Simulation summary

rev-vdW-DF2//r2SCAN+rVV10 predicts that the reaction SiH3CH3(g) → SiH2CH3* + H* (dissociative adsorption) at two neighbouring atoms of a step's edge (bare Si and bare Si) on H-covered Si(001)-(2×1) with unrebonded SB step edges, apart from the reacting sites (4.73 nm² slab cell) (remark: r2SCAN+rVV10 missed its lab check on barriers; a spin crossing wasn't calculated) has an activation energy with respect to the adsorbed reactant of 0.16 eV, a ΔETS with reactants at infinite separation as reference of -0.31 eV, an activation energy for the back reaction of 2.06 eV and an overall energy barrier (largest rise from any state to a later one) of 0.16 eV.
optB88-vdW//r2SCAN+rVV10 gives the reaction MoCl5 → MoCl4* + Cl* (opening one of the surface's Si-O bonds) on amorphous SiO2 with 4.1 Si-CH3 per nm² (1.45 nm² cell) (remark: r2SCAN+rVV10 missed its lab check on barriers; may include the release of crowding strain; one patch of a glass that a learned potential made; the slab may have a lower form) an energy barrier with respect to the adsorbed state of 1.83 eV and a ΔE‡ relative to the separated reactants of 1.12 eV.
ωB97M-V//r2SCAN+rVV10 predicts that the reaction Ru(dmbd)(CO)2* + H2 → Ru(dmbd)(CO)2(H2) (which leaves the surface) on amorphous Al₂O₃ (7.2 OH/nm²) after the reaction Ru(dmbd)(CO)₃ → Ru(dmbd)(CO)₂* + CO (lateral cell area: 1.11 nm²) (remark: not checked against measurements; one patch of a glass that a learned potential made; the slab has a lower form) has an energy barrier with respect to the adsorbed state of 0.73 eV, a ΔE‡ relative to the separated reactants of 0.61 eV, an energy change of reaction from isolated reactants to adsorbed products of 0.02 eV, a ΔE, separated reactants → separated products of 0.82 eV and an energy of desorption of the volatile product of 0.80 eV.
HSE06-D3(BJ)//r2SCAN+rVV10 gives the etch step (*N)2(*NH)Si(OH) + H2O(g) → (*N)(*NH)Si(OH)2 + *NH (H2O breaking the Si-N back bond (to *N)) on β-Si3N4(0001) with 6.0 OH and 6.0 NH per nm² (1.50 nm² cell) (remark: r2SCAN+rVV10 missed its lab check on barriers; the surface is metastable, as it has a lower form) a reaction barrier measured from the adsorbed initial state of 2.04 eV, a saddle-point energy relative to the separated-reactant asymptote of 1.46 eV and an energy barrier for the reverse reaction of 0.85 eV.
RPBE//r2SCAN+rVV10 gives the etch step (*Ge)(*GeH)2GeH + HCl(g) → (*Ge)(*GeH)GeHCl + *GeH2 (HCl breaking the Ge-Ge chain bond) on Ge(110) surface with each topmost Ge atom bonded to one H atom (periodic slab with a lateral area of 1.36 nm²) (remark: r2SCAN+rVV10 missed its lab check on barriers) a reaction barrier measured from the adsorbed initial state of 1.96 eV, a saddle-point energy relative to the separated-reactant asymptote of 1.99 eV, an energy barrier for the reverse reaction of 1.02 eV and an overall energy barrier (largest rise from any state to a later one) of 1.99 eV.
ωB97M-V//r2SCAN+rVV10 predicts that the reaction C5H9O2* + H* → tBuCOOH at a full inhibitor layer of pivalic acid (bound by tBuCOOH + OH* → C5H9O2* + H2O; 3.3 per nm²) on amorphous HfO₂ with 6.7×10¹⁴ OH/cm² (lateral cell area: 1.19 nm²) (remark: r2SCAN+rVV10 missed its lab check on layers' densities and losses; from a constrained structure, not a true saddle; one patch of a glass that a learned potential made) has a barrier height of 0.95 eV.
HSE06-D3(BJ)//r2SCAN+rVV10 predicts that the reaction Ge2H6(g) → GeH3* + GeH3* (dissociative adsorption; GeH3 goes to the Ge atom and GeH3 to the Si atom) at two neighbouring rebonded atoms at a step's foot (bare Si and bare Ge) on stepped silicon (001)-(2×1) surface, rebonded SB edge structure, all other surface sites capped by H (4.73 nm² slab cell) (remark: r2SCAN+rVV10 missed its lab check on barriers) has an activation energy with respect to the adsorbed reactant of 0.56 eV and a ΔETS with reactants at infinite separation as reference of -0.25 eV.